{"compound": "tetragonal Pb2TlBr5", "space_group": "I4/mcm, No. 140", "method": "r2SCAN+rVV10", "mean atoms-in-molecules (AIM) basin volume for Tl [Å³]": 30.3, "mean atoms-in-molecules (AIM) basin volume for Pb [Å³]": 23.7, "mean atoms-in-molecules (AIM) basin volume for Br [Å³]": 33.5}
{"compound": "orthorhombic AlCu5La6", "space_group": "Cmmm, No. 65", "method": "r2SCAN meta-GGA", "mean atoms-in-molecules (AIM) basin volume for La [Å³]": 24.4, "mean atoms-in-molecules (AIM) basin volume for Cu [Å³]": 24.6, "mean atoms-in-molecules (AIM) basin volume for Al [Å³]": 27.2}
{"compound": "tetragonal FeMg14CaO16", "space_group": "P4/mmm, No. 123", "method": "r2SCAN+U", "mean atoms-in-molecules (AIM) basin volume for Ca [Å³]": 9.6, "mean atoms-in-molecules (AIM) basin volume for Mg [Å³]": 4.6, "mean atoms-in-molecules (AIM) basin volume for Fe [Å³]": 9.1, "mean atoms-in-molecules (AIM) basin volume for O [Å³]": 14.2}
{"compound": "tetragonal In3Ho5", "space_group": "I4/mcm, No. 140", "method": "r2SCAN meta-GGA", "mean atoms-in-molecules (AIM) basin volume for Ho [Å³]": 21.2, "mean atoms-in-molecules (AIM) basin volume for In [Å³]": 37.9}
{"compound": "monoclinic Ag2IF·H2O", "space_group": "P2_1, No. 4", "method": "r2SCAN+rVV10", "mean atoms-in-molecules (AIM) basin volume for Ag [Å³]": 19.8, "mean atoms-in-molecules (AIM) basin volume for O [Å³]": 15.9, "mean atoms-in-molecules (AIM) basin volume for H [Å³]": 1.4, "mean atoms-in-molecules (AIM) basin volume for I [Å³]": 36.5, "mean atoms-in-molecules (AIM) basin volume for F [Å³]": 14.7}
{"compound": "K4W2O6S2·3H2O", "space_group": "C2/c", "method": "r2SCAN meta-GGA", "mean atoms-in-molecules (AIM) basin volume for K [Å³]": 20.9, "mean atoms-in-molecules (AIM) basin volume for W [Å³]": 13.1, "mean atoms-in-molecules (AIM) basin volume for O [Å³]": 20.0, "mean atoms-in-molecules (AIM) basin volume for H [Å³]": 2.1, "mean atoms-in-molecules (AIM) basin volume for S [Å³]": 37.7}
{"compound": "rhombohedral Ta15Ba2O32", "space_group": "R-3, No. 148", "method": "r2SCAN meta-GGA", "mean atoms-in-molecules (AIM) basin volume for Ba [Å³]": 24.5, "mean atoms-in-molecules (AIM) basin volume for Ta [Å³]": 10.3, "mean atoms-in-molecules (AIM) basin volume for O [Å³]": 13.2}
{"compound": "orthorhombic Au2Mg5Ge", "space_group": "Pbam, No. 55", "method": "r2SCAN meta-GGA", "mean atoms-in-molecules (AIM) basin volume for Mg [Å³]": 6.7, "mean atoms-in-molecules (AIM) basin volume for Au [Å³]": 40.5, "mean atoms-in-molecules (AIM) basin volume for Ge [Å³]": 40.0}
{"compound": "orthorhombic Zn2Er", "space_group": "Imma, No. 74", "method": "r2SCAN meta-GGA", "mean atoms-in-molecules (AIM) basin volume for Er [Å³]": 17.0, "mean atoms-in-molecules (AIM) basin volume for Zn [Å³]": 20.1}
{"compound": "monoclinic PuTlRbCl6", "space_group": "Cc, No. 9", "method": "r2SCAN+U", "mean atoms-in-molecules (AIM) basin volume for Rb [Å³]": 29.0, "mean atoms-in-molecules (AIM) basin volume for Tl [Å³]": 33.2, "mean atoms-in-molecules (AIM) basin volume for Pu [Å³]": 17.9, "mean atoms-in-molecules (AIM) basin volume for Cl [Å³]": 32.9}
{"compound": "BaVS3", "space_group": "Cmc21", "method": "r2SCAN meta-GGA", "mean atoms-in-molecules (AIM) basin volume for Ba [Å³]": 26.7, "mean atoms-in-molecules (AIM) basin volume for V [Å³]": 9.2, "mean atoms-in-molecules (AIM) basin volume for S [Å³]": 26.9}
{"compound": "tetragonal AgRh2Zr2", "space_group": "P4/mbm, No. 127", "method": "r2SCAN meta-GGA", "mean atoms-in-molecules (AIM) basin volume for Zr [Å³]": 13.7, "mean atoms-in-molecules (AIM) basin volume for Rh [Å³]": 21.2, "mean atoms-in-molecules (AIM) basin volume for Ag [Å³]": 20.9}
{"compound": "monoclinic ZnTaTi3", "space_group": "C2/m, No. 12", "method": "r2SCAN meta-GGA", "mean atoms-in-molecules (AIM) basin volume for Ti [Å³]": 13.3, "mean atoms-in-molecules (AIM) basin volume for Ta [Å³]": 24.5, "mean atoms-in-molecules (AIM) basin volume for Zn [Å³]": 19.8}
{"compound": "rhombohedral Cu2Pt7Y3", "space_group": "R-3m, No. 166", "method": "r2SCAN meta-GGA", "mean atoms-in-molecules (AIM) basin volume for Y [Å³]": 15.0, "mean atoms-in-molecules (AIM) basin volume for Pt [Å³]": 20.4, "mean atoms-in-molecules (AIM) basin volume for Cu [Å³]": 12.4}
{"compound": "PbLaPaO2", "space_group": "I4mm", "method": "r2SCAN meta-GGA", "mean atoms-in-molecules (AIM) basin volume for Pb [Å³]": 39.9, "mean atoms-in-molecules (AIM) basin volume for La [Å³]": 21.1, "mean atoms-in-molecules (AIM) basin volume for Pa [Å³]": 20.6, "mean atoms-in-molecules (AIM) basin volume for O [Å³]": 12.4}
{"compound": "La8RuSn2", "space_group": "C2/m", "method": "r2SCAN meta-GGA", "mean atoms-in-molecules (AIM) basin volume for La [Å³]": 28.8, "mean atoms-in-molecules (AIM) basin volume for Ru [Å³]": 31.7, "mean atoms-in-molecules (AIM) basin volume for Sn [Å³]": 42.0}
{"compound": "CuSbAsO6", "space_group": "C2/c", "method": "r2SCAN+U", "mean atoms-in-molecules (AIM) basin volume for Cu [Å³]": 9.9, "mean atoms-in-molecules (AIM) basin volume for Sb [Å³]": 9.0, "mean atoms-in-molecules (AIM) basin volume for As [Å³]": 5.8, "mean atoms-in-molecules (AIM) basin volume for O [Å³]": 12.1}
{"compound": "monoclinic Ga3Pt4Sc2", "space_group": "C2/m, No. 12", "method": "r2SCAN meta-GGA", "mean atoms-in-molecules (AIM) basin volume for Sc [Å³]": 10.1, "mean atoms-in-molecules (AIM) basin volume for Pt [Å³]": 22.5, "mean atoms-in-molecules (AIM) basin volume for Ga [Å³]": 14.1}
{"compound": "SrScAu", "space_group": "P4/nmm", "method": "r2SCAN meta-GGA", "mean atoms-in-molecules (AIM) basin volume for Sr [Å³]": 23.6, "mean atoms-in-molecules (AIM) basin volume for Sc [Å³]": 13.7, "mean atoms-in-molecules (AIM) basin volume for Au [Å³]": 48.5}
{"compound": "tetragonal CoAgKBr4", "space_group": "I-4, No. 82", "method": "r2SCAN+U+rVV10", "mean atoms-in-molecules (AIM) basin volume for K [Å³]": 21.5, "mean atoms-in-molecules (AIM) basin volume for Ag [Å³]": 22.6, "mean atoms-in-molecules (AIM) basin volume for Co [Å³]": 15.8, "mean atoms-in-molecules (AIM) basin volume for Br [Å³]": 38.0}
{"compound": "orthorhombic Ga2CaSe2S2", "space_group": "Cccm, No. 66", "method": "r2SCAN meta-GGA", "mean atoms-in-molecules (AIM) basin volume for Ca [Å³]": 14.9, "mean atoms-in-molecules (AIM) basin volume for Ga [Å³]": 12.6, "mean atoms-in-molecules (AIM) basin volume for Se [Å³]": 32.5, "mean atoms-in-molecules (AIM) basin volume for S [Å³]": 30.2}
{"compound": "monoclinic PaNiCsTe3", "space_group": "P2_1/m, No. 11", "method": "r2SCAN+rVV10", "mean atoms-in-molecules (AIM) basin volume for Cs [Å³]": 38.1, "mean atoms-in-molecules (AIM) basin volume for Ni [Å³]": 15.6, "mean atoms-in-molecules (AIM) basin volume for Pa [Å³]": 21.8, "mean atoms-in-molecules (AIM) basin volume for Te [Å³]": 41.3}
{"compound": "orthorhombic InSrKTe3", "space_group": "Cmcm, No. 63", "method": "r2SCAN+rVV10", "mean atoms-in-molecules (AIM) basin volume for K [Å³]": 23.4, "mean atoms-in-molecules (AIM) basin volume for Sr [Å³]": 20.4, "mean atoms-in-molecules (AIM) basin volume for In [Å³]": 23.8, "mean atoms-in-molecules (AIM) basin volume for Te [Å³]": 52.6}
{"compound": "monoclinic Zn2Ir4Ba3", "space_group": "C2/m, No. 12", "method": "r2SCAN meta-GGA", "mean atoms-in-molecules (AIM) basin volume for Ba [Å³]": 27.3, "mean atoms-in-molecules (AIM) basin volume for Ir [Å³]": 25.7, "mean atoms-in-molecules (AIM) basin volume for Zn [Å³]": 17.0}
{"compound": "orthorhombic Sn2Au3Mg8", "space_group": "Cmmm, No. 65", "method": "r2SCAN meta-GGA", "mean atoms-in-molecules (AIM) basin volume for Mg [Å³]": 7.5, "mean atoms-in-molecules (AIM) basin volume for Au [Å³]": 40.3, "mean atoms-in-molecules (AIM) basin volume for Sn [Å³]": 54.5}
{"compound": "monoclinic Ca3B2N4", "space_group": "C2/m, No. 12", "method": "r2SCAN meta-GGA", "mean atoms-in-molecules (AIM) basin volume for Ca [Å³]": 12.5, "mean atoms-in-molecules (AIM) basin volume for B [Å³]": 3.3, "mean atoms-in-molecules (AIM) basin volume for N [Å³]": 20.2}
{"compound": "orthorhombic SbTe3", "space_group": "Pmmm, No. 47", "method": "r2SCAN+rVV10", "mean atoms-in-molecules (AIM) basin volume for Sb [Å³]": 27.6, "mean atoms-in-molecules (AIM) basin volume for Te [Å³]": 32.6}
{"compound": "monoclinic SnAlS2", "space_group": "C2/c, No. 15", "method": "r2SCAN+rVV10", "mean atoms-in-molecules (AIM) basin volume for Al [Å³]": 5.1, "mean atoms-in-molecules (AIM) basin volume for Sn [Å³]": 30.0, "mean atoms-in-molecules (AIM) basin volume for S [Å³]": 31.2}
{"compound": "TlH2PO4", "space_group": "P-1", "method": "r2SCAN meta-GGA", "mean atoms-in-molecules (AIM) basin volume for Tl [Å³]": 31.2, "mean atoms-in-molecules (AIM) basin volume for H [Å³]": 1.2, "mean atoms-in-molecules (AIM) basin volume for P [Å³]": 2.9, "mean atoms-in-molecules (AIM) basin volume for O [Å³]": 17.1}
{"compound": "monoclinic In2PdBa8", "space_group": "C2/m, No. 12", "method": "r2SCAN meta-GGA", "mean atoms-in-molecules (AIM) basin volume for Ba [Å³]": 38.9, "mean atoms-in-molecules (AIM) basin volume for Pd [Å³]": 51.3, "mean atoms-in-molecules (AIM) basin volume for In [Å³]": 63.0}
{"compound": "hexagonal Rh3Co13", "space_group": "P-6m2, No. 187", "method": "r2SCAN meta-GGA", "mean atoms-in-molecules (AIM) basin volume for Co [Å³]": 10.7, "mean atoms-in-molecules (AIM) basin volume for Rh [Å³]": 15.0}
{"compound": "orthorhombic RuTa", "space_group": "Cmmm, No. 65", "method": "r2SCAN meta-GGA", "mean atoms-in-molecules (AIM) basin volume for Ta [Å³]": 13.5, "mean atoms-in-molecules (AIM) basin volume for Ru [Å³]": 18.0}